First-principles data

HSE06+D3(BJ) predicts that arsenic triselenide (As₂Se₃) (C2/m) (-1.5% uniaxial strain along [010]) has a calculated smallest direct gap of 1.084 eV. Measurements on unstrained As2Se3 (phase not stated) find a smallest direct gap of 2.0 eV (single crystal, 300 K, optical absorption).